Calculated properties

Compound, System, Functional, Result
gaseous Hf(OH)2, -, PBE0-D3(BJ), "total dipole moment 2.17 D; energy of the highest occupied molecular orbital -4.93 eV; calculated ε_LUMO − ε_HOMO 3.44 eV; vibrational zero-point energy 66.0 kJ mol⁻¹; standard absolute molar entropy, 298 K 303 J/(mol K); harmonic frequency of the mode with the highest IR intensity 4008 1/cm"
gaseous TaCl3(NH2), name: amidotrichlorotantalum, ωB97M-V without VV10//ωB97X-D3(BJ), total dipole moment 2.75 D